Q: What does PBEsol give for a neutral vacant Sb site (Va<sub>Sb</sub>) (site 4 of 6) in InGa<sub>7</sub>Sb<sub>8</sub> (Pmm2, #25) (32-atom simulation cell, with respect to the elemental phases) (remark: doubtful)?
A: The formation energy is 3.0 eV.

Q: What does PET-OMAD-S (machine-learned potential) give for a neutral Cl-on-Tc antisite in TcCl3 (C2/m) (32-atom cell, Cl-rich) (remark: doubtful: it includes the strain energy of another functional's geometry)?
A: The formation energy is -0.7 eV.

Task: estimate the mBEEF result for a neutral vacant Ir site (Va<sub>Ir</sub>) (site 1 of 2) in Ti<sub>4</sub>MoIr<sub>3</sub> (I4/mmm, #139) (32-atom simulation cell, with respect to the elemental phases) (remark: doubtful: it includes the strain energy of another functional's geometry).
Answer: formation energy 4.0 eV

Task: estimate the LDA result for a neutral vacant O site (Va<sub>O</sub>) (site 2 of 4) in YScGe<sub>2</sub>O<sub>7</sub> (C2, #5) (33-atom simulation cell, with respect to the elemental phases) (remark: doubtful: it includes the strain energy of another functional's geometry).
Answer: formation energy 4.4 eV

Q: What does HSE06 give for neutral interstitial Cr (Cr<sub>i</sub>) in MoCrC (P3m1, #156) (27-atom simulation cell, with respect to the elemental phases) (remark: doubtful: it includes the strain energy of another functional's geometry)?
A: The formation energy is 5.4 eV.

Q: What does PBEsol give for a neutral vacant Ga site (Va<sub>Ga</sub>) (site 3 of 3) in Sr<sub>2</sub>Pd<sub>3</sub>AuGa<sub>4</sub> (P-4m2, #115) (30-atom simulation cell, with respect to the elemental phases)?
A: The formation energy is 1.5 eV.

Task: estimate the LDA result for a neutral vacant Si site (Va<sub>Si</sub>) in BaNi<sub>2</sub>Si (P6<sub>3</sub>/mmc, #194) (32-atom simulation cell, with respect to the elemental phases) (remark: doubtful: it includes the strain energy of another functional's geometry).
Answer: formation energy 3.8 eV

Task: estimate the HSE06+D3(BJ) result for a neutral vacant O site (Va<sub>O</sub>) (site 3 of 3) in barium diselenite (C2/c, #15) (32-atom simulation cell, with respect to the elemental phases) (remark: doubtful: it includes the strain energy of another functional's geometry).
Answer: formation energy 2.6 eV

Task: estimate the HSE06 result for a neutral vacant Ag site (Va<sub>Ag</sub>) in K<sub>2</sub>NaAg<sub>3</sub>C<sub>6</sub>N<sub>6</sub> (P-31m, #162) (36-atom simulation cell, with respect to the elemental phases).
Answer: formation energy 2.6 eV

Task: estimate the PBEsol result for a neutral C interstitial in Am (I4/mmm) (32-atom cell, from the pure elements).
Answer: formation energy 0.7 eV

Q: What does HSE06 give for a neutral S-on-Pd antisite in LaPd3S4 (Pm-3n) (32-atom cell, from the pure elements) (remark: doubtful: it includes the strain energy of another functional's geometry)?
A: The formation energy is 2.5 eV.

Task: estimate the HSE06 result for a neutral La-on-Ga antisite in LaGa3 (P63/mmc) (24-atom cell, Ga-rich) (remark: doubtful: it includes the strain energy of another functional's geometry).
Answer: formation energy 4.4 eV

Task: estimate the PET-OMAD-S (machine-learned potential) result for neutral interstitial H (H<sub>i</sub>) in Ti<sub>4</sub>NbMo<sub>3</sub>C<sub>4</sub> (R3m, #160) (24-atom simulation cell, with respect to the elemental phases).
Answer: formation energy -0.9 eV

Q: What does r2SCAN give for a neutral Cu-on-Ag antisite in Ag2CuSnSe4 (I-42m) (32-atom cell, from the pure elements)?
A: The formation energy is -0.2 eV.

Task: estimate the HSE06 result for neutral antisite Sr on the La sublattice (Sr<sub>La</sub>) (site 2 of 3) in SrLa<sub>3</sub>Au<sub>4</sub> (P4/mmm, #123) (32-atom simulation cell, with respect to the elemental phases) (remark: doubtful: it includes the strain energy of another functional's geometry).
Answer: formation energy 0.2 eV

Q: What does r2SCAN give for neutral antisite Ta on the Ir sublattice (Ta<sub>Ir</sub>) in Ta<sub>7</sub>Ir (Pm-3, #200) (32-atom simulation cell, Ir-rich chemical potentials)?
A: The formation energy is 2.7 eV.

Q: What does HSE06 give for a neutral vacant Pt site (Va<sub>Pt</sub>) in YScRhPt (P4mm, #99) (32-atom simulation cell, with respect to the elemental phases) (remark: doubtful: it includes the strain energy of another functional's geometry)?
A: The formation energy is 2.2 eV.

Q: What does r2SCAN+D3(BJ)-ATM give for a neutral vacant P site (Va<sub>P</sub>) (site 2 of 5) in TaNb<sub>5</sub>AsP<sub>5</sub> (P1, #1) (48-atom simulation cell, with respect to the elemental phases)?
A: The formation energy is 4.6 eV.

Task: estimate the PBEsol result for a neutral vacant Hf site (Va<sub>Hf</sub>) (site 1 of 4) in Hf<sub>4</sub>Zr<sub>2</sub>C<sub>3</sub>N<sub>3</sub> (Pmm2, #25) (24-atom simulation cell, with respect to the elemental phases).
Answer: formation energy 6.8 eV

Task: estimate the r2SCAN result for neutral interstitial Cu (Cu<sub>i</sub>) in SnGeSi<sub>14</sub> (Cm, #8) (48-atom simulation cell, with respect to the elemental phases).
Answer: formation energy 1.6 eV

Task: estimate the PBEsol result for a neutral Cd interstitial in CdZn3S2Se2 (P-4m2) (32-atom cell, from the pure elements).
Answer: formation energy 3.1 eV

Task: estimate the BLYP result for neutral interstitial B (B<sub>i</sub>) in BaRh<sub>2</sub>B<sub>2</sub> (I4/mmm, #139) (25-atom simulation cell, with respect to the elemental phases) (remark: doubtful: it includes the strain energy of another functional's geometry).
Answer: formation energy 0.8 eV

Task: estimate the PET-MAD-S 1.6 (machine-learned potential) result for a neutral vacant Si site (Va<sub>Si</sub>) in La<sub>2</sub>Zn<sub>4</sub>Al<sub>3</sub>Si (P-4m2, #115) (40-atom simulation cell, with respect to the elemental phases).
Answer: formation energy 1.0 eV

Q: What does r2SCAN give for a neutral vacant Te site (Va<sub>Te</sub>) (next to 2 Mg, 3 Pb and 1 Sn) in MgPb<sub>3</sub>Sn<sub>2</sub>Te<sub>6</sub> (P-1, #2) (36-atom simulation cell, with respect to the elemental phases)?
A: The formation energy is 2.3 eV.

Task: estimate the LDA result for a neutral vacant In site (Va<sub>In</sub>) (site 3 of 5) in In<sub>5</sub>GaP<sub>4</sub>Sb<sub>2</sub> (P3m1, #156) (36-atom simulation cell, with respect to the elemental phases) (remark: doubtful: it includes the strain energy of another functional's geometry).
Answer: formation energy 1.6 eV

Task: estimate the PBEsol result for a neutral Ar interstitial in ThIrSi3 (I4mm) (under -2% of biaxial strain in the (001) plane (on the ordered crystal's own axes), 25-atom cell, from the pure elements).
Answer: formation energy 9.5 eV

Task: estimate the r2SCAN result for a neutral vacant Zr site (Va<sub>Zr</sub>) (site 2 of 2) in HfZr<sub>3</sub>Co<sub>4</sub> (Pmmm, #47) (32-atom simulation cell, with respect to the elemental phases).
Answer: formation energy 0.8 eV

Task: estimate the MACE-MPA-0 (machine-learned potential) result for a neutral vacant Hg site (Va<sub>Hg</sub>) (site 4 of 4) in Hg<sub>7</sub>ZnTe<sub>8</sub> (Amm2, #38) (32-atom simulation cell, with respect to the elemental phases).
Answer: formation energy 0.5 eV

Q: What does r2SCAN give for a neutral vacant Si site (Va<sub>Si</sub>) (6-fold site) in Ni<sub>2</sub>Si<sub>3</sub> (P6<sub>3</sub>/mmc, #194) (40-atom simulation cell, Si-rich chemical potentials)?
A: The formation energy is 2.4 eV.

Q: What does r2SCAN+SOC give for a neutral Sn interstitial in Ba3SnN (Pm-3m) (40-atom cell, from the pure elements) (remark: doubtful: it includes the strain energy of another functional's geometry)?
A: The formation energy is -0.5 eV.

Task: estimate the r2SCAN-L result for a neutral Si-on-Ru antisite in CaRuIrSi2 (I-4m2) (25-atom cell, from the pure elements) (remark: doubtful: it includes the strain energy of another functional's geometry).
Answer: formation energy 2.2 eV

Task: estimate the SevenNet-l3i5 (machine-learned potential) result for a neutral vacant Al site (Va<sub>Al</sub>) in CrIrAl<sub>2</sub> (Fm-3m, #225) (32-atom simulation cell, with respect to the elemental phases).
Answer: formation energy 2.8 eV